splitting of chemisorbed AlH(CH3)Cl into adsorbed AlH(CH3) and a chlorine adatom on Al-terminated Al3Ti(110) by harmonic transition-state theory on rev-vdW-DF2 (remark: this method missed its lab check on barriers) → lg(k_fwd/s⁻¹) at 200 °C 10.6, lg(k_fwd/s⁻¹) at 300 °C 11.0, lg(k_fwd/s⁻¹) at 400 °C 11.3, log10(k_rev/s⁻¹) at 300 °C, per site at unit coverages 12.5, log10 of the reaction probability per gas-surface collision at 300 °C 0.0
monoclinic InGaZnO4 (indium gallium zinc oxide) [P2/m, monoclinic], complex of W on the In site and H in an interstitial position, with its cations ordered, on the In site with 6 O neighbours at a mean 2.19 Å, net spin 1 μB at charge +3 and 2 μB at charge +2 by DD-r²SCAN (remark: the pair isn't bound at some charges; such values missed their lab check) → Eem for electron capture at q = +3 (vertical, if radiative) 0.28 eV, vertical defect-to-conduction-band transition energy, initial charge +2 2.22 eV, vertical emission energy for radiative capture of a hole by the defect in charge state +2 1.86 eV, vertical optical ionization energy, hole to the valence band, initial charge state +3 3.80 eV
otherwise H-passivated Si(001)-(2 × 1) surface, reaction F* + H* → HF(g) (recombinative desorption) at the two atoms of one dimer (Si-F and Si-H), 2.36 nm² cell by transition-state theory on HSE06-D3(BJ)//r²SCAN+rVV10 with a ωB97M-V cluster correction (remark: r2SCAN+rVV10 missed its lab check on barriers; the products lie above the transition state; the saddle may be that of another motion) → log10 of the first-order rate constant for barrier crossing in 1/s at 400 °C -8.5, log10 of the first-order rate constant for barrier crossing in 1/s at 600 °C -3.3, log10 of the first-order rate constant for barrier crossing in 1/s at 800 °C 0.0, log10 of the first-order rate constant for barrier crossing in 1/s at 1000 °C 2.2
a-InGaZnO (In:Ga:Zn = 10:1:1), In atom (bonded to 5 O; 3.97 Å from the defect) at interstitial H (charge -1; as a hydroxyl; nearest metals In at 2.4 Å, In at 2.5 Å, In at 2.6 Å, In at 2.7 Å and In at 2.9 Å) by r2SCAN (remark: such values missed their lab check, which had only other elements; a learned potential made the glass; the structure isn't a minimum in HSE06; it may ionize in a larger cell; metals trap two of the electrons, and in HSE06 such forms are almost never as stable as charge +1; includes a lasting rearrangement of the glass) → nuclear quadrupole interaction constant C_Q(¹¹⁵In) -153 MHz, ηQ 0.75
clean Ru(0001), inhibitor layer of benzoic acid (bound by PhCOOH → C7H5O2* + ½ H2), 1.57 nm² cell by optB88-vdW//r²SCAN+rVV10 (remark: r2SCAN+rVV10 missed its lab check on layers' densities and losses) → saturation density of molecules, until sites are exhausted or further molecules bind over 2.0 eV more weakly than the first 2.5 molecules per nm²
the reaction CH3CH2CH2* → CH3CHCH2* + H* on Al/Rh-terminated RhAl(110) by r²SCAN+rVV10//rev-vdW-DF2 (remark: not checked against measurements) → reaction energy E_rxn, non-interacting separate adsorbates -0.52 eV
the gas-phase dissociative ionization e⁻ + c-C4H2F6 → C4HF6 (SMILES FC1(F)[CH]C(F)(F)C1(F)F) + H⁺ + 2 e⁻, parent molecule: 1,1,2,2,3,3-hexafluorocyclobutane by B2GP-PLYP-D3(BJ)//ωB97X-D3(BJ) (remark: this method's mean absolute error is over its lab check's limit) → thermochemical threshold at 0 K 17.93 eV
O_i in a-Ga-Zn-O (Ga:Zn = 1:5), at a site where it rests at charge 0 as a peroxide ion, with O bonded to Zn at 2.01 Å, Zn at 2.05 Å, Zn at 2.08 Å, and O bonded to Zn at 2.00 Å, Zn at 2.14 Å, Fermi level at the conduction band minimum, against ½O2 by HSE06 (remark: a learned potential made the glass; not checked against measurements, and a related check on crystals missed; a single hole may be bound too weakly; one site in one model; a lower form of another sort isn't counted) → formation energy of the defect in the -1 charge state 0.22 eV
dissociative electron attachment to gas-phase TiCl2(NH2) yielding Cl⁻ and TiCl(NH2) by ωB97M-V//ωB97X-D3(BJ) (remark: not checked against measurements) → thermochemical threshold at 0 K 1.19 eV
gaseous SnCl2(py), name: dichloro(pyridine)tin by binary-encounter-Bethe (BEB) theory on Hartree-Fock orbitals with an ωB97M-V threshold (remark: not checked against measurements) → maximum total electron-impact ionization cross section 21.8 Å², incident electron energy at maximum ionization cross section 70 eV
bare MgO(100), etch step Cl2(g) → Cl (on 1 Mg) + Cl (on 1 O) (Cl2 breaking its Cl-Cl bond), 1.41 nm² cell by rev-vdW-DF2//r²SCAN+rVV10 (remark: not checked against measurements) → pre-reaction adsorption energy (negative = favorable) -0.71 eV, energy of the product state with respect to the non-interacting reactants 0.14 eV
amorphous HfO2 with 6.7 OH/nm², reaction O-H* + Hf(NMe2)4 → O-Hf(NMe2)3* + HNMe2 (Hf(NMe2)4 = tetrakis(dimethylamido)hafnium) at a full inhibitor layer of chlorotrimethylsilane (bound by SiMe3Cl + H* → SiC3H9* + HCl; 2.5 per nm²), less one molecule per cell,, 1.19 nm² cell by rev-vdW-DF2//r²SCAN+rVV10 (remark: not checked against measurements; one patch of a glass that a learned potential made) → reaction energy to the adsorbed products, relative to the separated reactants -1.14 eV, reaction energy between isolated reactants and isolated products -1.14 eV
GaN(0001) with H background coverage around the reaction site, reaction AlCl3(g) + NH2* → NH(AlCl2)* + HCl(g) (exchange with a surface group; the two bonds swap partners) at a surface Ga atom, H on three top atoms in four, a neighbouring Ga bears H, 1.05 nm² cell by r²SCAN+rVV10 (remark: not checked against measurements; the surface rearranged as it relaxed) → adsorption energy prior to reaction, negative for binding -2.72 eV, energy of the separated products relative to the separated reactants -0.46 eV, ΔE_rxn from the separated reactants to the adsorbed products, prior to desorption -0.72 eV, E_des (product) 0.26 eV
TiN(001)/amorphous HfO2/TiN(001) with an excess of 5.2 O atoms nm⁻², Hf atom (bonded to 6 O at 2.00 to 2.31 Å and 1 F at 2.08 Å; bonded to the added F; 3.2 Å into the amorphous HfO2 from the electrode's outer plane) at interstitial F (2.5 Å into the amorphous HfO2 from the electrode's outer plane) in a stack by LAK ΔSCF on r²SCAN geometries (remark: atoms' shifts narrowly missed their lab check; one small model of the interface; the stack has a lower, rebuilt form; includes a wider rearrangement of the stack; atoms move off their sites; the shift's zero is unsure by a few tenths of an eV; the frozen core made Hf's shifts 21% too large in test molecules) → Hf 4f core-level shift relative to the mean binding energy 3 to 5.5 Å from the metal in defect-free amorphous HfO2 -0.09 eV
gaseous SiH2(SMe), name: dihydrido(methanethiolato)silicon by ωB97M-V//ωB97X-D3(BJ) → Si 3p component of the MO emptied upon vertical ionization 55 %, S 3p component of the MO emptied upon vertical ionization 24 %, Si 3s component of the MO emptied upon vertical ionization 11 %, H 1s component of the MO emptied upon vertical ionization 8 %, root-mean-square radius of the orbital emptied on vertical ionisation 1.8 Å
a-InGaZnO (In:Ga:Zn = 1:3:2), O atom (bonded to 1 In and 3 Zn; 3.07 Å from the defect) at an O vacancy holding one H (charge -1; as H on metal; the missing O was bonded to 2 Ga and 1 Zn; nearest metals Zn at 1.9 Å, Ga at 2.0 Å, Ga at 2.7 Å, Ga at 3.2 Å and In at 3.4 Å) by r2SCAN (remark: such values missed their lab check; a learned potential made the glass; metals trap two of the electrons, and in HSE06 such forms are almost never as stable as charge +1) → NQCC C_Q for ¹⁷O 2.00 MHz, ηQ 0.48
neutral loss of TiH2Cl from rearranged gaseous TiH2Cl2⁺ yielding Cl⁺ by ωB97M-V//ωB97X-D3(BJ) (remark: not checked against measurements) → reaction energy for dissociation at 0 K 9.37 eV
phenol adsorbed on bare CoSi2(111), ending in a Si-Co-Si trilayer, coverage 0.91 per nm², intact by r²SCAN+rVV10 → shortest bond from adsorbate C to surface Co 2.17 Å, shortest bond from adsorbate C to surface Si 1.96 Å, largest change in d(C–C) from the free to the adsorbed molecule 0.104 Å
orthorhombic TaNi3 [Pmmn, orthorhombic], axes a < c < b by r²SCAN + Boltzmann transport with electron-phonon scattering (remark: this method missed its lab check on Hall coefficients for a constant mean free path; so anisotropic that a polycrystal's value can lie far from the mean) → weak-field ordinary Hall coefficient at 295 K with the magnetic field along the a axis 7.07 ×10⁻¹⁰ m³/C, ordinary Hall coefficient for B ∥ b and ωcτ ≪ 1 at 295 K (RH < 0 for electrons) 2.64 ×10⁻¹⁰ m³/C, low-field ordinary Hall coefficient RH at 295 K for B ∥ c 2.57 ×10⁻¹⁰ m³/C, ordinary Hall effect (OHE) coefficient averaged over orientations at 295 K (weak field, negative for electrons) 4.09 ×10⁻¹⁰ m³/C, μ_Hall (295 K, e-ph scattering only, from direction-averaged quantities) 19 cm²/(V s)
HfSi [Pnma], Hf vacancy by RPBE (remark: the same calculation in r2SCAN missed its lab check on diffusion in compounds) → migration energy along the b axis 3.17 eV, b-axis diffusion activation energy, E_f + Em, stoichiometric crystal at 300 °C 5.17 eV
wurtzite AlN with hafnium substituted on 12.5% of cation sites and a compensating cation-vacancy concentration of 4.17% of cation sites, stress-free, one quasi-random Al40Hf6N48 cell by r²SCAN+rVV10 (remark: this method missed its lab check) → k_t² 16.3 %
alpha-Al2O3 [R-3c], Ni on Al's site, charge -1, 2 unpaired electrons by r2SCAN → interatomic separation r(Ni-O) for the 3 O atoms closest to Ni 1.97 Å, Ni–O stretching force constant for the 3 nearest O neighbors 6.9 eV/Å², distance from Ni to each of its 4th through 6th closest O neighbors 2.07 Å, Ni–O stretching force constant for the 4th to 6th nearest O atoms 3.2 eV/Å²
clean Cu(111), ordered monolayer of the thiol C12H10S (R-SH → RS* + ½ H2, R = biphenyl-4-yl), 5.21 molecules per nm², 2 per cell by BEEF-vdW on rev-vdW-DF2 geometries (remark: not checked against measurements; without the metal adatoms that real thiolates bind) → SAM formation energy per molecule vs the unfunctionalized surface and gas-phase precursor (negative if exothermic) -0.45 eV
orthorhombic ordered Hf0.5Zr0.5O2 [Cmmm, orthorhombic], P on the Hf site by r²SCAN with HSE06 band edges (remark: the host's gap may be too narrow; this method missed its lab check) → (-1/+1) CTL above the VBM 3.39 eV, (-1/+1) CTL below the CBM 1.91 eV
aluminum vacancy on the (331) face of fcc aluminum, ideal cut by PBEsol (remark: the same calculation in r2SCAN missed its lab check on pure metals' adatoms) → migration barrier parallel to [-110] 0.62 eV, activation energy Q for diffusion in the [-110] direction, including formation and migration 0.78 eV, migration energy barrier transverse to [-110] 1.32 eV, E_f + Em for diffusion perpendicular to [-110] 1.49 eV
amorphous SiO2 with 4.1 OH/nm², reaction O-H* + MoO2Cl2 → O-MoO2Cl* + HCl at a full inhibitor layer of CF3COOH (bound by CF3COOH + OH* → C2O2F3* + H2O; 3.4 per nm²), less one molecule per cell,, 1.45 nm² cell, gas at 10 Pa by transition-state theory on ωB97M-V//r²SCAN+rVV10 (remark: not checked against measurements; one patch of a glass that a learned potential made; the slab has a lower form; with estimated vibrations) → Arrhenius activation energy of the surface reaction starting from the adsorbed state at 400 °C 0.96 eV, log10 of the first-order rate constant for reaction of the adsorbed species, in s⁻¹, at 400 °C 4.3, log kb (base 10, backward reaction, s⁻¹) at 400 °C 7.8, log10 of the reactive sticking coefficient at 400 °C -7.6
polar Pca2₁ phase of HfO2 with 3.12 cat.% Y and 3.12 cat.% Nb, stress-free, one quasi-random Hf30YNbO64 cell, single domain, axis 1 the long one and 3 along the polarization as counted from fluorite by PBEsol (remark: not checked against measurements) → second-order elastic constant C11 381 GPa, second-order elastic constant C22 393 GPa, second-order elastic constant C33 382 GPa, second-order elastic constant C23 130 GPa, second-order elastic constant C13 116 GPa, second-order elastic constant C12 150 GPa
amorphous In-Zn-O with In:Zn = 1:2, O atom (bonded to 2 In and 1 Zn; to 2 In and 2 Zn without the defect; 2.85 Å from the defect) at an O vacancy (charge +2; the missing O was bonded to 4 In; nearest metals In at 2.4 Å, In at 2.4 Å, In at 2.5 Å, In at 2.7 Å and Zn at 3.0 Å) by r2SCAN (remark: not checked against measurements; a learned potential made the glass; the structure isn't a minimum in HSE06; without the cell's charged background, about 0.2 eV higher per unit of positive charge; with the core hole its sign may differ) → initial-state ΔBE(O 1s) vs. the O mean in the defect-free film 0.01 eV, change in the atom's initial-state O 1s binding energy on introducing the defect 0.16 eV
bare, unpassivated (110) RuAl, surface Ru atom (bonded to H, 6 Al and 4 Ru; 0.1 Å above the adsorbate-free surface's top heavy atom; one of 2 alike) beside intact adsorbed SiMe3(NHSiMe3), coverage 1.00 per nm² by RPBE ΔSCF on r²SCAN+rVV10 geometries (remark: its lab check passed, but had no case like this; at best metastable, as a reacted form is lower) → Ru 3d5/2 binding energy shift relative to the substrate peak -0.07 eV
a-InGaZnO (In:Ga:Zn = 4:2:3), O atom (bonded to 2 In, 1 Ga and 1 Zn; 3.84 Å from the defect) at interstitial H (charge -1; as H on metal; nearest metals In at 1.7 Å, In at 2.1 Å, Zn at 2.9 Å, Ga at 3.0 Å and In at 3.1 Å) by LAK on r²SCAN geometries (remark: such values missed their lab check; a learned potential made the glass; usually not the lowest form at this charge) → NQCC C_Q for ¹⁷O 2.43 MHz
1T-hafnium(IV) sulfide, Cl on the S site, with the pure elements as reservoirs by HSE06 (remark: not checked against measurements) → midgap formation energy -0.69 eV, most stable charge state with the Fermi level at midgap 1 e, ΔEf(q = +1) with the Fermi energy at the VBM -1.61 eV, ΔEf(q = 0) with the Fermi energy at the VBM 0.10 eV
bond scission of adsorbed C2H5 that gives CH3CH* and H* on iridium (211) by harmonic transition-state theory on optB88-vdW//rev-vdW-DF2 (remark: the same calculation in rev-vdW-DF2 missed its lab check on barriers) → lg(k_fwd/s⁻¹) at 200 °C 12.4, lg(k_fwd/s⁻¹) at 300 °C 12.5, lg(k_fwd/s⁻¹) at 400 °C 12.6, log10(k_rev/s⁻¹) at 300 °C, per site at unit coverages 7.3